Formula	Case	Theory	Remark	Result
4H-SiC	sodium-on-carbon substitution, 2b site, CN = 4 (Si), d_avg = 1.88 Å	DD-RSH-CAM	-	ZPL (h⁺ capture at q = +1) 1.72 eV; relaxation energy for hole capture in charge state +1 0.42 eV; average phonon energy for hole capture in charge state +1 56 meV; classical barrier ΔEb for non-radiative hole capture in the +1 charge state 1.00 eV; emission maximum assuming radiative hole capture by a center of charge +1 1.30 eV; emission linewidth at 300 K for hole capture by the +1 charge state 0.40 eV
W(110)/amorphous Al₂O₃/W(110) with an excess of 6.2 O atoms nm⁻²	Al atom (bonded to 4 O at 1.75 to 1.78 Å; 3.0 Å into the amorphous Al2O3 from the electrode's outer plane) in a stack	r2SCAN	one small model of the interface; the stack has a lower, rebuilt form	ground-state Bader charge of Al 2.58 e; electron gain Δn at the core-hole site (bands within ~1 eV of EF) 0.02
amorphous SiO2 with 4.1 OH per nm²	(ethylcyclopentadienyl)(pyrrolyl)ruthenium adsorbed on a full inhibitor layer of bis(dimethylamino)dimethylsilane (bound by SiMe2(NMe2)2 + H* → SiC4H12N* + C2H7N; 2.1 per nm²), less one molecule per cell,, 1.45 nm² cell	transition-state theory on optB88-vdW//r²SCAN+rVV10	not checked against measurements; one patch of a glass that a learned potential made; the reference layer relaxed to a lower form; the slab has a lower form; with estimated vibrations	Arrhenius activation energy of molecular desorption at 250 °C 1.25 eV; base-10 logarithm of the rate constant for desorption of the intact molecule in s⁻¹ at 150 °C 3.0; base-10 logarithm of the rate constant for desorption of the intact molecule in s⁻¹ at 250 °C 5.9; base-10 logarithm of the rate constant for desorption of the intact molecule in s⁻¹ at 350 °C 7.8
vapor-phase SiH₂ insertion into a bond of TaI₅ producing Ta(SiH₂I)I₄	-	CCSD(T)//ωB97X-D3(BJ)	the same calculation in ωB97M-V missed its lab check on transition metals' reaction enthalpies; the bond is only partly broken in the product	enthalpy change of the reaction at 298 K -228.1 kJ/mol
indium gallium oxide (amorphous, 3 In per 1 Ga)	O atom (bonded to 2 Ga; to 1 In and 2 Ga without the defect; 2.39 Å from the defect) at an O vacancy holding one H (charge +1; as H on metal; the missing O was bonded to 1 In and 2 Ga; nearest metals Ga at 2.1 Å, In at 2.3 Å, Ga at 2.7 Å, Ga at 3.3 Å and In at 3.5 Å)	r2SCAN	not checked against measurements; a learned potential made the glass; without the cell's charged background, about 0.2 eV higher per unit of positive charge; with the core hole its sign may differ	initial-state oxygen 1s core-electron binding energy minus its mean value in the film without defects -0.50 eV; change in the atom's initial-state O 1s binding energy on introducing the defect 0.15 eV
bare (100) face of TiN	reaction [C4H7O]* + Ru(EtCp)2 → EtCp* + [C4H7O]Ru(EtCp)* (Ru(EtCp)2 = bis(ethylcyclopentadienyl)ruthenium) at a full inhibitor layer of butanal (bound by butanal → C4H7O* + ½ H2; 5.6 per nm²), in-plane cell area 1.78 nm²	r²SCAN+rVV10	not checked against measurements; a structure isn't fully relaxed; from a constrained structure, not a true saddle	energy of the transition state with respect to the separated reactants 6.87 eV; barrier height measured from the adsorbed state 7.71 eV
the reaction SiClF2* → SiF2* + Cl* on Si-terminated Mo5Si3(110)	-	RPBE//rev-vdW-DF2	-	energy barrier for the surface reaction from the adsorbed initial state 0.19 eV
SiMe3(NMe2) adsorbed on a free monolayer of WSe2	non-dissociative adsorption, θ = 0.66 nm⁻²	r²SCAN+rVV10	-	slab deformation energy 0.00 eV; adsorbate contribution to the deformation energy 0.01 eV; ΔE_int of the deformed adsorbate and slab -0.54 eV; dispersion component of the adsorption energy from the nonlocal correlation functional -0.42 eV
O vacancy in the vicinity of the a-InGaZnO₄/a-SiO₂ interface (model no. 2)	distance to interface 1 = 0.4 Å, in a-SiO₂, nearest neighbors 2 × In, 1 × Si	HSE06	one site in one model; includes a wider rearrangement of the stack; this method missed its lab check	defect level (+2/0) above EV of a-InGaZnO₄ 1.55 eV; energy from the +2/0 transition level up to the amorphous InGaZnO₄ CBM 1.07 eV; defect level (+2/0) above EV of a-SiO₂ 3.00 eV; energy from the +2/0 transition level up to the amorphous SiO₂ CBM 4.47 eV
polar orthorhombic (Pca21) HfO2 with Al on 12.5% of the cation sites and compensating vacancies on 3.12% of the O sites, with the dopants filling adjacent cation planes in turn, normal to the polar phase's a axis	stress-free, Hf28Al4O62 cell, uniform polarization reversal with oxygen crossing the cation planes, through Pbcm	r2SCAN	not checked against measurements	switching barrier Eb 204.7 meV per formula unit; energy difference between the reversed and initial states at fixed dopant positions 48.1 meV per formula unit; spontaneous polarization Ps (half the switched charge along c) 84.4 μC/cm2
indium zinc oxide (amorphous, 1 In per 1 Zn)	O atom (bonded to 1 In and 3 Zn; to 1 In and 2 Zn without the defect; 3.02 Å from the defect) at an O vacancy (charge 0; the missing O was bonded to 3 In and 1 Zn; nearest metals In at 2.0 Å, In at 2.4 Å, Zn at 2.6 Å, In at 2.8 Å and Zn at 3.4 Å)	r2SCAN	such values missed their lab check; a learned potential made the glass	C_Q (e²qQ/h) of ¹⁷O -2.12 MHz; EFG asymmetry parameter η 0.47
unpassivated a-HfO₂ slab without adsorbates	HfCl4 adsorbed, in-plane cell area 1.19 nm²	r²SCAN+rVV10	one patch of a glass that a learned potential made; the adsorbed molecule has a nearly broken bond	change in surface dipole moment per simulation cell upon adsorption (positive when its positive end faces outward) -0.71 e Å; zero-point energy correction to the adsorption energy 0.02 eV; adsorption entropy ΔS_ads at 250 °C and 1 bar, harmonic approximation -179 J/(mol K)